bare Ru(0001) surface, reaction [C5H14NSi]* + AlCl3 → Cl* + [C5H14NSi]AlCl2* at a full inhibitor layer of (dimethylamino)trimethylsilane (bound by SiMe3(NMe2) → SiC5H14N* + ½ H2; 1.9 per nm²), slab cell with a surface area of 1.57 nm² by rev-vdW-DF2//r²SCAN+rVV10 (remark: not checked against measurements; from a constrained structure, not a true saddle) -> ETS relative to the separated reactants 0.56 eV, ETS − EIS, with the adsorbed state as initial state (IS) 1.85 eV
the reaction SiCl2F* → SiCl2* + F* on Si-terminated tetragonal MoSi2(112) by RPBE//rev-vdW-DF2 (remark: the saddle has no imaginary mode on a rigid slab) -> forward barrier Ea,fwd, referenced to the adsorbed reactant 0.74 eV